Computed values

With PBEsol ΔSCF on r2SCAN+rVV10 geometries, we obtain for a C atom (bonded to O and Co; one of 5 alike) of intact adsorbed dicobalt hexacarbonyl tert-butylacetylene on pristine monoclinic HfO2(-111) (at a coverage of 0.76/nm²) (remark: not checked against measurements; at best metastable, as a reacted form is lower; less sure, as electrons probably drifted into a level that the hole pulls down) a core-level C 1s binding-energy shift (relative to C bonded to O and Co in gaseous CCTBA, a mean over 6 such atoms) of -1.05 eV.
Calculations on a C atom (bonded to H and 2 C, and to 2 Co of the surface; one of 2 alike) of intact adsorbed RuCp2 on bare Co(0001) surface (at a coverage of 1.19/nm²) with PBEsol ΔSCF on r2SCAN+rVV10 geometries (remark: not checked against measurements; partly dissociated, with a bond stretched by over 18%; at best metastable, as a reacted form is lower) yield a C 1s core-level shift relative to C bonded to H, 2 C and Ru in gas-phase RuCp2 (adsorbate-free surface's work function added) of -0.69 eV.
With PBEsol ΔSCF on r2SCAN+rVV10 geometries, we obtain for a C atom (in a molecule with no bond to the surface; bonded to 3 H and C; one of 6 alike) of intact adsorbed 2,2,6,6-tetramethyl-3,5-heptanedione (enol) on β-Si3N4(0001) (6.0 NH2/nm², 6.0 NH/nm²) (at a coverage of 0.67/nm²) (remark: not checked against measurements) a core-level C 1s binding-energy shift (relative to C bonded to 3 H and C in gaseous Hthd, a mean over 6 such atoms) of -1.22 eV.
With PBEsol ΔSCF on r2SCAN geometries, we obtain for As_Si–Al_Si in 4H-carborundum [P63mc] (4H polytype, charge 0, on the Si site with 4 C at 1.89 to 1.90 Å and the Si site with 4 C at 1.88 to 1.89 Å, atom: C with 2 Si at 1.87 Å, 1 As at 1.89 Å and 1 Al at 1.99 Å, 1.9 Å from the defect) (remark: such values missed their lab check) a carbon 1s core-electron binding energy minus its value at the same site in the defect-free lattice of 0.10 eV and a C 1s BE shift referenced to the mean over C sites in the pristine host of 0.13 eV.
Calculations on a C atom (in C11H24N3Zr; bonded to H, 2 C and Zr; one of 5 alike) of reacted ZrCp(NMe2)3 (turned into C11H24N3Zr (with H from the slab, on O)) on surface-hydroxylated anatase TiO2(001) (4.7 OH_t/nm²) (at a coverage of 0.78/nm²) with HSE06 ΔSCF on r2SCAN+rVV10 geometries (remark: not checked against measurements; the real surface's full reconstruction is left out; other products may be lower) yield a ΔBE(C 1s) vs. gas-phase ZrCp(NMe2)3 C bonded to H, 2 C and Zr of -0.13 eV.
With PBEsol ΔSCF on r2SCAN+rVV10 geometries, we obtain for a C atom (bonded to 3 H and Zn; one of 2 alike) of intact adsorbed ZnMe2 on bare Ru(0001) surface (at a coverage of 0.99/nm²) (remark: not checked against measurements; at best metastable, as a reacted form is lower) a ΔBE(C 1s) + Φ(adsorbate-free surface), relative to C coordinated to 3 H and one Zn in gaseous ZnMe2 of -1.21 eV.
Calculations on a C atom (in C4H13N2Si; bonded to 3 H and N; one of 4 alike) of the adsorbed product of the step O-H* + SiH(NMe2)3 → O-SiH(NMe2)2* + HNMe2 on hydroxylated wurtzite ZnO(10-10) (OH_t 3.0 nm⁻², OH_br 3.0 nm⁻², H2O 3.0 nm⁻²) (at a coverage of 0.75/nm²) with PBEsol ΔSCF on r2SCAN+rVV10 geometries (remark: not checked against measurements; the product may have lower forms) yield an EB(C 1s) − EB(C 1s, C bonded to 3 H and N in gas-phase SiH(NMe2)3) of -0.82 eV.
Calculations on a C atom (bonded to 3 H and N; one of 2 alike) of intact adsorbed SiH3(NMe2) on bare Cu(111) surface (at a coverage of 1.14/nm²) with r2SCAN ΔSCF on r2SCAN+rVV10 geometries (remark: not checked against measurements) yield a core-level C 1s binding-energy shift (relative to C bonded to 3 H and N in gaseous SiH3(NMe2), after adding the adsorbate-free surface's work function) of -0.99 eV, an initial-state part of the C 1s shift (relative to C bonded to 3 H and N in gaseous SiH3(NMe2), after adding the adsorbate-free surface's work function) of 1.24 eV and a final-state (screening) part of the C 1s shift (relative to C bonded to 3 H and N in gaseous SiH3(NMe2), after adding the adsorbate-free surface's work function) of -2.23 eV.
With r2SCAN ΔSCF on r2SCAN+rVV10 geometries, we obtain for a C atom (in C2H6Al; bonded to 3 H and Al) of the adsorbed product of the step AlHMe2 → AlMe2* + H* on bare W(110) surface (at a coverage of 0.88/nm²) (remark: not checked against measurements; the product may have lower forms) a core-level C 1s binding-energy shift (relative to C bonded to 3 H and Al in gaseous AlHMe2, after adding the adsorbate-free surface's work function) of -1.60 eV, an initial-state part of the C 1s shift (relative to C bonded to 3 H and Al in gaseous AlHMe2, after adding the adsorbate-free surface's work function) of 0.51 eV and a final-state (screening) part of the C 1s shift (relative to C bonded to 3 H and Al in gaseous AlHMe2, after adding the adsorbate-free surface's work function) of -2.11 eV.
With PBEsol ΔSCF on r2SCAN+rVV10 geometries, we obtain for a C atom (bonded to 3 H and O) of intact adsorbed SiMe3(OMe) on pristine monoclinic ZrO2(-111) (at a coverage of 0.75/nm²) (remark: not checked against measurements; at best metastable, as a reacted form is lower) a C 1s XPS binding-energy shift relative to C bonded to 3 H and O in gas-phase trimethylmethoxysilane of -0.28 eV.
With PBEsol ΔSCF on r2SCAN+rVV10 geometries, we obtain for a C atom (in C13H17HfO; bonded to 3 C and Hf; one of 2 alike) of reacted Hf(MeCp)2Me(OMe) (split into C13H17HfO (on Mo and O) and CH3 (on Mo)) on Mo(110), with half a layer of O in threefold hollows (2×1) (coverage 0.55 per nm²) (remark: not checked against measurements; other products may be lower) a core-level C 1s binding-energy shift (relative to C bonded to 3 C and Hf in gaseous Hf(MeCp)2Me(OMe), after adding the adsorbate-free surface's work function) of 0.03 eV.
Calculations on a C atom (in C16H41N4Ta; bonded to 3 H and C; one of 9 alike) of reacted Ta(NtBu)(NEt2)3 (turned into C16H41N4Ta (with H2 from the slab, on O)) on am-Al2O3 with a surface OH concentration of 7.2 per nm² (at a coverage of 0.45/nm²) with HSE06 ΔSCF on r2SCAN+rVV10 geometries (remark: not checked against measurements; one small patch, and a learned potential made the glass; the surface is metastable, as it has a lower form; other products may be lower) yield a core-level C 1s binding-energy shift (relative to C bonded to 3 H and C in gaseous Ta(NtBu)(NEt2)3, a mean over 9 such atoms) of -0.15 eV.